Calculated properties

With r²SCAN+rVV10 with HSE06 band edges, we obtain for cubic RuSi(110) with a cubic Mg2Ge(110) overlayer a valence band step from RuSi to Mg2Ge of -0.372 eV and a conduction band step from RuSi to Mg2Ge of -0.647 eV.
With r²SCAN+rVV10 with HSE06 band edges, we obtain for P63mc InN(11-20) on P42/mnm GeO2(110) a valence band step from GeO2 to InN of 1.31 eV and a conduction band step from GeO2 to InN of -1.76 eV.
Calculations on MgCu2-type ScNi2(111) on top of D03-ordered Fe3Al(111) with r²SCAN+rVV10 yield a work of interfacial separation of 3.80 J m⁻², a shortest interatomic distance across the interface of 2.17 angstrom and a contact potential difference Φ(ScNi2) − Φ(Fe3Al) of 1.06 eV.
With r²SCAN with HSE06 band edges, we obtain for TaW/a-ZrO2 (remark: a learned potential made the glass; doubtful) a p-type Schottky barrier height of 3.94 eV.
Calculations on tetragonal Ba4As2O(001) on top of B3 AlSb(110) with r²SCAN+rVV10 yield a work of interfacial separation of 0.673 J m⁻², a shortest interatomic distance across the interface of 2.32 angstrom and an interface dipole potential of -2.00 eV.
Calculations on the GaAs–In0.4375Al0.5625As0.875P0.125 heterointerface, pseudomorphic on GaAs(001) with HSE06 + spin-orbit coupling yield a conduction band step from GaAs to In0.4375Al0.5625As0.875P0.125 of 0.240 eV, a valence band step from In0.4375Al0.5625As0.875P0.125 to GaAs of 0.223 eV, a calculated energy gap of GaAs of 1.30 eV and a calculated energy gap of In0.4375Al0.5625As0.875P0.125 of 1.77 eV.
Calculations on double perovskite Ba2InSbO6 with G0W0 with the Wannier-Mott model (from r²SCAN) (remark: with the binding by the Wannier-Mott model) yield a calculated Eg^opt (G0W0+BSE) of 2.96 eV and an energy of the lowest-lying direct excitonic state at the G₀W₀+BSE level of 2.96 eV.
With r2SCAN, we obtain for Hf6C5 (C2/m) a net magnetization of 0.00 μB per atom.